DFT results

| Formula | System | Functional | Remark | Quadrupole coupling C_Q of ¹⁷O [MHz] |
|---|---|---|---|---|
| InGaZnO4 (amorphous, low density, 5.24 g/cm³) | O atom (bonded to 2 In and 1 Ga; 2.02 Å from the defect) at an O vacancy (charge +2; the missing O was bonded to 1 In, 1 Ga and 1 Zn; nearest metals In at 2.2 Å, Zn at 2.2 Å, Ga at 2.8 Å, Zn at 3.1 Å and In at 3.5 Å) | LAK on r²SCAN geometries | such values missed their lab check; a learned potential made the glass; includes a lasting rearrangement of the glass | 5.48 |